DFT results

CoRh3Cu4Al8 (space group Imm2, No. 44) was studied in PBEsol, where its volume equals 13 Å³ per atom.